Task: estimate the time-dependent r²SCAN result for YbC₆ (P6₃/mmc, no. 194).
Answer: energy of the dominant peak in the electron energy-loss spectrum from time-dependent DFT 23.4 eV

Q: What does PBEsol, with HSE06's band energies give for Al₂GeSe (I4̄2d, no. 122)?
A: The acoustic phonon contribution to electron resistivity (to the nearest 5%) is 10 %, the electron momentum scattering time is 65 fs, the electron mobility μ_e along the most favorable axis, from full electron–phonon matrix elements is 290 cm²/Vs, the absolute value of the Seebeck coefficient S at n = 10¹⁸ cm⁻³ (n-type, same model) is 380 μV/K, the electron density-of-states effective mass (HSE06) is 0.59 m0 and the acoustic-phonon share of the inverse hole mobility 1/μ_h (nearest 5%) is 15 %.

Q: What does an optimally tuned hybrid with spin-orbit coupling give for MgZn4O5 (Cmc21)?
A: The calculated bandgap energy is 4.1 eV.
Experiment gives Zn0.8Mg0.2O (alloy, wurtzite, P63mc) an optical gap of 3.75 eV (film, 300 K, nominal composition, Mg fraction 0.1725 by EDX, Tauc plot of absorption).

Task: estimate the r2SCAN result for the (103) surface of Nb₂Co (I4/mcm, no. 140) (no spin).
Answer: WF 4.0 eV

Q: What does r2SCAN give for the (11-22) surface of Ag3In2 (P-3m1) (remark: perhaps lowered by a distortion)?
A: The surface energy per unit area is 0.4 J m-2.

Q: What does r²SCAN, quasi-harmonic to first order give for Th₆Cd₂₃ (Fm3̄m, no. 225)?
A: The r²SCAN orientation-averaged coefficient of linear thermal expansion at 300 K is 18.1 ppm/K, the r2SCAN-calculated mean Grüneisen constant at 300 K is 2.20 and the r2SCAN thermal pressure coefficient at 300 K is 3.80 MPa/K.

Task: estimate the r²SCAN+D4 result for Bi₂TeSe₅ (Cmcm, no. 63).
Answer: enthalpy of formation -0.1 eV atom⁻¹

Q: What does r2SCAN give for La₂O₂Te (P3̄m1, no. 164)?
A: The theoretical density is 6.42 g/cc, the energy above the convex hull of competing phases is 112 meV per atom and the E_coh per atom is 6.35 eV atom⁻¹.